First-principles data

Q: What does rev-vdW-DF2 give for LiBiTe2 in I41/amd?
A: The density is 6.57 g/cm³ and the energy above competing phases is 42 meV/atom.

Q: What does PBE give for Sn3Sb2Te3 in P4/mmm?
A: The density is 6.37 g/cm³, the energy above competing phases is 48 meV/atom, the cohesive energy is 2.94 eV/atom and the states at Fermi level is 0.10 per eV per atom.

Q: What does r2SCAN give for Li2Pt2Sn in P3m1?
A: The density is 10.27 g/cm³, the energy above competing phases is 71 meV/atom, the cohesive energy is 4.16 eV/atom and the states at Fermi level is 0.27 per eV per atom.

Q: What does r2SCAN give for BaSrCd2S4 in Pmc21?
A: The density is 4.64 g/cm³, the energy above competing phases is 41 meV/atom and the cohesive energy is 3.82 eV/atom.

Task: estimate the r2SCAN result for LaMgCuSb2 in P3m1.
Answer: density 5.78 g/cm³, energy above competing phases 65 meV/atom and cohesive energy 3.68 eV/atom

Q: What does r2SCAN give for KSbTeO6 in P312?
A: The density is 4.47 g/cm³, the energy above competing phases is -77 meV/atom and the cohesive energy is 4.02 eV/atom.

Q: What does r2SCAN+U give for LuCrF6 in R-3?
A: The density is 6.81 g/cm³ and the energy above competing phases is 219 meV/atom.

Q: What does r2SCAN give for PdBe4Zn in P63mc?
A: The density is 5.93 g/cm³, the energy above competing phases is 17 meV/atom, the cohesive energy is 3.77 eV/atom and the states at Fermi level is 0.14 per eV per atom.